DFT results

Si7CGe6 [R3], neutral F interstitial, 28-atom cell by r2SCAN0 → calculated E_LUMO − E_HOMO 0.000 eV
ScPd2In7(1 0 0) surface [I4/mmm], 6.8 Å film by DFT-HSE06 (remark: doubtful: it includes the strain energy of another functional's geometry) → E_surf 0.86 J/m²
TiTa2NbC4(1 1 0) surface [P4/mmm], 4.4 Å film by DFT-r2SCAN → average DOS within approximately ±0.2 eV of the Fermi level 0.381 states/eV per atom
In3GaAl4N8 [P-4], Va_{N}^{×} defect (next to 2 Al, 1 Ga and 1 In), 32-atom cell, from the pure elements by DFT-r2SCAN → ΔEf 4.09 eV
Pd2Au3In8 [Cmmm] by N12 → ΔHf -0.22 eV per atom
BaV3O8 [P21/m], La substituting for Ba, 1 in 4 by DFT-PBEsol → total magnetic moment per cell 4.942 μ_B, maximum site-projected spin moment 0.737 μ_B
AuAsTe [P-1], neutral H interstitial, 30-atom cell by BEEF-vdW → average DOS within approximately ±0.4 eV of the Fermi level 0.334 states/eV per atom
BaAlP2O8 [P-3m1], H_{i}^{×} defect, 36-atom cell by mBEEF → average DOS within approximately ±0.4 eV of the Fermi level 0.430 states/eV per atom
CaLa2Zn(0 1 0) surface [Immm], 10.8 Å film by DFT-HSE06 → average DOS within approximately ±0.2 eV of the Fermi level 0.842 states/eV per atom
copper diselenide(0001) surface [P63/mmc], 9.7 Å film by DFT-PBEsol → average DOS within approximately ±0.2 eV of the Fermi level 0.903 states/eV per atom
Ce4Cu4O4TeS3 [I4mm] by SevenNet-0 (machine-learned potential) → polycrystalline transverse sound velocity 2.055 km/s, Debye temperature ΘD from the average sound velocity 267.6 K
Ag2InBS4(1 0 0) surface [I-4], 8.3 Å film by DFT-HSE06 → E_vac − E_CBM 3.74 eV
Ru2Al3 [I4/mmm], As_{Ru} defect, 10% As by DFT-r2SCAN → average DOS within approximately ±0.4 eV of the Fermi level 0.298 states/eV per atom
Sr8Sn6SiGe [Fmm2] by DFT (LDA) (remark: doubtful: it includes the strain energy of another functional's geometry) → energy of mixing ΔE_mix (reference states: Sr4Sn3Si and Sr4Sn3Ge, both in space group Pmm2) -0.192 meV per atom
MnRuCoSn [F-43m] by DFT-r2SCAN (remark: without LO-TO splitting) → highest-frequency Γ mode without LO–TO splitting 223 cm-1
CuPtSb [F-43m], (110) surface, 12.9 Å film by r2SCAN+SOC (remark: doubtful: it includes the strain energy of another functional's geometry) → E_surf 0.92 J/m²